Eu$_2$MgZnAl$_6$ (space group C222), +3% biaxial strain in (100), no Poisson relaxation | r2SCAN (remark: doubtful) | density of states within about 0.2 eV of the Fermi energy: 0.498 states/eV per atom
B2 TiRu | r2SCAN | density of states within about 0.2 eV of the Fermi energy: 0.222 states/eV per atom | average band velocity magnitude at E$_F$: 7.456 10⁵ m/s | G$_H$: 118.6 GPa | Hill-averaged Young's modulus: 303.8 GPa | elastic tensor component C$_{11}$: 456.0 GPa | elastic tensor component C$_{12}$: 117.5 GPa
YIn2As3 (space group I4/mmm) | MS-B86bl | density of states within about 0.2 eV of the Fermi energy: 0.372 states/eV per atom
Ta2Co2Al (space group P4/mbm) | PBEsol | density of states within about 0.2 eV of the Fermi energy: 0.613 states/eV per atom
NbGaF$_3$ (space group Pm$\bar{3}$m) | rev-vdW-DF2 | density of states within about 0.2 eV of the Fermi energy: 1.237 states/eV per atom
Mg$_2$InAl$_2$ (space group P2/m) | AM05 (remark: doubtful) | density of states within about 0.2 eV of the Fermi energy: 0.377 states/eV per atom
CrCoF$_6$ (space group R$\bar{3}$) | vdW-DF-cx | density of states within about 0.2 eV of the Fermi energy: 0.759 states/eV per atom | spin polarisation near the Fermi level: -100 % | max. atomic spin moment m$_s$: 2.880 Bohr magnetons
NiCo$_2$Cu$_2$Al (space group Imm2) | HSEsol | density of states within about 0.2 eV of the Fermi energy: 0.358 states/eV per atom | spin polarisation near the Fermi level: -18.48 % | max. atomic spin moment m$_s$: 2.149 Bohr magnetons
La$_2$GaTe (space group R$\bar{3}$m) | LAK | density of states within about 0.2 eV of the Fermi energy: 0.542 states/eV per atom | average band velocity magnitude at E$_F$: 4.130 10⁵ m/s
LaZrP2 (space group R-3m) | SCAN+rVV10 | density of states within about 0.2 eV of the Fermi energy: 0.386 states/eV per atom | average band velocity magnitude at E$_F$: 6.186 10⁵ m/s
Zr$_2$Ta$_3$NbN$_2$ (space group P4mm) | PBEsol | density of states within about 0.2 eV of the Fermi energy: 0.619 states/eV per atom
ZnSi5 (space group Cmmm) | HSE06 | density of states within about 0.2 eV of the Fermi energy: 0.378 states/eV per atom